Calculated properties

| compound | space group | case | functional | remark | result |
|---|---|---|---|---|---|
| CaF2 | Fm-3m | Sn migration by the interstitial mechanism, path: the lowest for long-range travel, charge 0 | PBEsol | depends on the cell's size; not checked against measurements | activation barrier for hopping 1.05 eV |
| molybdenum hemicarbide (Mo2C) | Pbcn | Cd diffusing by the vacancy mechanism, on the Mo site, paired with a V_Mo, axes a < c < b | r2SCAN | not checked against measurements; activation energies built on it missed their lab check | migration barrier in all three dimensions 3.15 eV; peak energy of the highest impurity–vacancy exchange step, measured from the most strongly bound impurity–vacancy pair 1.14 eV |
| in-plane diffusion of the O vacancy within the (111) twin boundary in monoclinic HfO2 | - | charge state +2 | HSE06 | the same calculation in r2SCAN missed its lab check; no finite-size charge correction; the two grains differ in potential | migration barrier along [1-10] 1.87 eV; migration energy barrier for the in-plane direction perpendicular to [1-10] 1.87 eV; lowest-direction migration energy relative to bulk 1.03 eV |
| hafnium(IV) carbide (HfC) | Fm-3m | Cd diffusing by the vacancy mechanism, substituting for Hf, as a complex with a vacant Hf site | optB86b-vdW on r2SCAN geometries | not checked against measurements; a lower resting form isn't counted; a lower path may be missing; activation energies built on it missed their lab check | migration barrier in all three dimensions 4.12 eV; peak energy of the highest impurity–vacancy exchange step, measured from the most strongly bound impurity–vacancy pair 3.30 eV |
| moly disilicide (MoSi2) | I4/mmm | Re diffusing by the vacancy mechanism, substituting for Mo, as a complex with a vacant Mo site | r2SCAN | not checked against measurements; a structure wasn't relaxed in its final electronic state; an upper bound; activation energies built on it missed their lab check | activation energy for migration within the (001) plane 6.52 eV; E_m (3D), upper bound 9.16 eV; peak energy of the highest impurity–vacancy exchange step, measured from the most strongly bound impurity–vacancy pair 6.52 eV |
| monoclinic zirconium(IV) oxide | - | Fe_i migration, path: the lowest for long-range travel along one line, charge +3 | r2SCAN | a change of spin could lower the barrier; not checked against measurements | activation barrier for hopping 3.16 eV |
| nickel monosilicide (NiSi) | Pnma | interstitial vanadium diffusion, b is the shortest and c the longest lattice vector | RPBE on r2SCAN geometries | not checked against measurements | migration energy along [010] 2.34 eV; upper estimate of the hopping barrier for two-dimensional migration within the (001) plane 2.41 eV; E_m (3D), upper bound 2.49 eV; solution energy at the highest saddle point, relative to bulk V 3.98 eV; energy cost of the true interstitial over the most stable form, where it replaces a host atom on its site 1.67 eV; migration barrier for purely interstitial diffusion, without occupying a host lattice site 0.74 eV |
| rhodium aluminide (RhAl) | Pm-3m | Nb diffusing by the vacancy mechanism, substituting for Al, as a complex with a vacant Al site | optB86b-vdW on r2SCAN geometries | not checked against measurements; activation energies built on it missed their lab check | migration barrier in all three dimensions 2.87 eV; peak energy of the highest impurity–vacancy exchange step, measured from the most strongly bound impurity–vacancy pair 2.87 eV |